monoclinic C₁₂H₁₀Br₂FeN₂O₆ in P2₁/c
functional: r2SCAN+rVV10
layer net moment: 4 μB per formula unit
layer thickness between outermost nuclei: 10.83 Å
layer spacing in the crystal: 10.12 Å
shortest contact between layers: 2.80 Å

Ag3ThBr8 in R-3m
functional: r2SCAN+rVV10
layer net moment: 1 μB per formula unit
layer thickness between outermost nuclei: 3.44 Å
layer strain when freed: 0.0 %
layer spacing in the crystal: 6.34 Å
shortest contact between layers: 3.76 Å

monoclinic Mn₂Br₃Cl in C2/m
functional: r2SCAN+U+rVV10
layer net moment: 10 μB per formula unit
layer thickness between outermost nuclei: 3.28 Å
layer spacing in the crystal: 6.20 Å
shortest contact between layers: 3.83 Å

Cu2RuCl6 in R-3
functional: r2SCAN+rVV10
layer net moment: 2 μB per formula unit
layer thickness between outermost nuclei: 2.75 Å
layer strain when freed: 0.4 %
layer spacing in the crystal: 5.68 Å
shortest contact between layers: 3.50 Å

rhombohedral Pt₃MnTe₈ in R-3m
functional: r2SCAN+rVV10
layer net moment: 3 μB per formula unit
layer thickness between outermost nuclei: 2.89 Å
layer strain when freed: -0.5 %
layer spacing in the crystal: 6.04 Å
shortest contact between layers: 3.87 Å

triclinic AgP₂F₁₂ in P-1
functional: r2SCAN+rVV10
layer net moment: 1 μB per formula unit
layer thickness between outermost nuclei: 6.75 Å
layer spacing in the crystal: 7.81 Å
shortest contact between layers: 2.83 Å

trigonal LaCa₇N₃ in P3m1
functional: r2SCAN+rVV10
layer net moment: 2.44 μB per formula unit
layer thickness between outermost nuclei: 2.78 Å
layer strain when freed: 0.4 %
layer spacing in the crystal: 6.35 Å
shortest contact between layers: 4.14 Å

trigonal CrTeCl in P3m1
functional: r2SCAN+rVV10
layer net moment: 3 μB per formula unit
layer thickness between outermost nuclei: 2.97 Å
layer strain when freed: -0.2 %
layer spacing in the crystal: 6.21 Å
shortest contact between layers: 3.66 Å

PaHTeI in R3m
functional: r2SCAN+rVV10
layer net moment: 1 μB per formula unit
layer thickness between outermost nuclei: 4.18 Å
layer strain when freed: 0.2 %
layer spacing in the crystal: 7.53 Å
shortest contact between layers: 4.09 Å

trigonal Nb₃Br₈ in P-3m1
functional: r2SCAN+rVV10
layer net moment: 1 μB per formula unit
layer thickness between outermost nuclei: 3.75 Å
layer strain when freed: 0.0 %
layer spacing in the crystal: 6.52 Å
shortest contact between layers: 3.66 Å

rhombohedral NiCl₂O₈ in R-3
functional: r2SCAN+rVV10
layer net moment: 2 μB per formula unit
layer thickness between outermost nuclei: 6.29 Å
layer strain when freed: -0.7 %
layer spacing in the crystal: 7.00 Å
shortest contact between layers: 2.83 Å

monoclinic Ta₂HfTe₆ in C2/m
functional: r2SCAN+rVV10
layer net moment: 1.05 μB per formula unit
layer thickness between outermost nuclei: 3.71 Å
layer spacing in the crystal: 6.83 Å
shortest contact between layers: 3.91 Å

monoclinic CrCoCl₆ in C2
functional: r2SCAN+U+rVV10
layer net moment: 3 μB per formula unit
layer thickness between outermost nuclei: 2.62 Å
layer strain when freed: 0.0 %
layer spacing in the crystal: 5.72 Å
shortest contact between layers: 3.60 Å

trigonal Mn₂CdBr₆ in P-31m
functional: r2SCAN+U+rVV10
layer net moment: 10 μB per formula unit
layer thickness between outermost nuclei: 3.07 Å
layer strain when freed: 0.0 %
layer spacing in the crystal: 6.26 Å
shortest contact between layers: 3.85 Å

triclinic C₂₂H₁₈CuLu₂N₂O₁₈ in P-1
functional: r2SCAN+rVV10
layer net moment: 1 μB per formula unit
layer thickness between outermost nuclei: 8.38 Å
layer spacing in the crystal: 7.20 Å
shortest contact between layers: 2.27 Å

trigonal Ga₂CoSe₄ in P-3m1
functional: r2SCAN+rVV10
layer net moment: 1 μB per formula unit
layer thickness between outermost nuclei: 9.35 Å
layer strain when freed: 0.0 %
layer spacing in the crystal: 12.63 Å
shortest contact between layers: 3.94 Å